Calculated properties

Task: estimate the optB88-vdW//rev-vdW-DF2 result for SiH₃SiH₂* → SiH₃* + SiH₂* on Mo(321) (remark: not checked against measurements; an adsorbate has partly split).
Answer: reaction energy (each species adsorbed separately) -1.15 eV

Task: estimate the r²SCAN+rVV10//rev-vdW-DF2 result for cyclo[C(CHCH₂)CHCHCHCHCH](ads) + O(ads) → cyclo[C(CHCH)CHCHCHCHCH](ads) + OH(ads) on Ru(0001) (remark: not checked against measurements).
Answer: reaction energy (each species adsorbed separately) 0.55 eV